Simulation summary

* HfNbN2 [P-6m2, #187], B(N) (next to 3 Hf and 3 Nb), 1/24 substitution: HSE06 energy of substitution 1.9 eV
* Ti3Ir4In [P4/mmm, #123], Pb(In), 1/4 substitution: r2SCAN+SOC D(E) averaged from about 0.4 eV below to about 0.4 eV above E_F 0.614 states/eV per atom
* Nb3VCr2Co2 [I4mm, #107]: PET-OMat-S (machine-learned potential) atomic volume 14 Å³ per atom
* ordered LaSe1.5S0.5 [Imm2, #44]: PBEsol energy relative to the composition-weighted average of LaSe2 and LaS2 in their Immm forms 27.74 meV atom⁻¹